Simulation summary

Hg₃IrO₆ (C2/c, #15)
functional: DFT-HSE06
calculated band gap Eg: 0.36 eV

TiRh₃Bi₁₂ (R3̄, #148)
functional: r²SCAN+rVV10
atomic volume: 29.0 Å3/atom

Ta₃Mo₃C (P4/mmm, #123)
functional: DFT-r2SCAN
heat of formation: -0.33 eV atom⁻¹

RuPd3P5 (P21/c)
functional: r²SCAN+rVV10
atomic volume: 15.6 Å3/atom

Y₄BiO₄I (Cmmm, #65)
functional: DFT-r2SCAN
heat of formation: -3.05 eV atom⁻¹

Ba₄As₂Te (I4̄2d, #122)
functional: r²SCAN+rVV10
atomic volume: 36.6 Å3/atom

La₂PtBiSb (P6̄m2, #187)
functional: r²SCAN+D4
heat of formation: -1.27 eV atom⁻¹

BaHf5Sn3 (Immm)
functional: DFT-r2SCAN
heat of formation: -0.34 eV atom⁻¹

SnIr₂O₇ (Cmc2₁, #36)
functional: r²SCAN+rVV10
magnetization M: 0.00 μB/atom

(112̄2)-oriented Mg₂SiO₄ surface (P3̄m1, #164)
functional: DFT-r2SCAN
E_surf: 1.72 J/m²

Mn2HgSn (C2/m), (111) surface
functional: r²SCAN+rVV10
work function φ: 4.21 eV

(301)-oriented Li₂AgBi surface (Pnma, #62)
functional: r²SCAN+D4
work function φ: 3.25 eV

AlPO₄ (Pnma, #62)
functional: DD-RSH-CAM
calculated bandgap difference (lowest direct − fundamental, DD-RSH-CAM): 0.07 eV

BaMgAsF (R3̄m, #166)
functional: r²SCAN+rVV10
atomic volume: 24.0 Å3/atom

MoMnRu₆ (P6̄m2, #187)
functional: DFT-r2SCAN
elastic shear modulus: 150 GPa
Young's modulus: 381 GPa

MnPdZn (P4/mmm, #123)
functional: DFT-r2SCAN
heat of formation: -0.40 eV atom⁻¹

CrPdAl₃ (P3m1, #156)
functional: DFT-r2SCAN
calculated band gap Eg: 0.00 eV

K₂CrSe₃ (C2/c, #15)
functional: r²SCAN+rVV10
elastic shear modulus: 10 GPa
Young's modulus: 28 GPa

Y2NiRh3Ge4 (P-4m2)
functional: DFT-r2SCAN
spin-spiral energy gain over the lowest collinear state: 0.0 meV per magnetic atom
angular deviation δθ from collinearity for the nearest twisted spin pair in the magnetic spiral: 0.00 degrees
twist rate of the spin spiral: 0 ° per nm

LuAl₃O₆ (Pnma, #62)
functional: DFT-r2SCAN
atomic volume: 9.5 Å3/atom

BiSi₂O₄ (P1̄, #2)
functional: r²SCAN+rVV10
mass density: 4.41 g/cc
formation energy with respect to competing phases: 53 meV per atom
energy of cohesion: 5.93 eV atom⁻¹

Ni3HfO5 (P21/c)
functional: r²SCAN+U
maximum magnetic moment on an individual atom: 1.67 μB
magnetisation μ0M: 0.00 T
magnetic energy difference ΔE = E_other − EFM (lowest-energy other order): -90 meV per magnetic atom

NaTa3O5F (Immm)
functional: DFT-r2SCAN
atomic volume: 11.8 Å3/atom

Fr₃KPt₂BiSb₃ (Pmn2₁, #31)
functional: G0W0 with spin-orbit coupling
calculated band gap Eg: 1.14 eV